DFT results

* MnGaGe in P4/nmm: vdW-DF-C09 mean density of states in a window of roughly ±0.4 eV centred on E_F 0.574 states/eV per atom, spin polarization around the Fermi energy -17.41 %, maximum spin magnetic moment on a single atom 2.028 μ_B; vs measured: ordered moment 1.66 μB (Cu2Sb type, for Mn, M(I) site)